B2GaInP4 (Amm2, No. 38), Hf_In defect, 1 in 4
functional: PBEsol
near-Fermi-level density of states (DOS, window half-width ≈ 0.4 eV): 0.152 states/eV per atom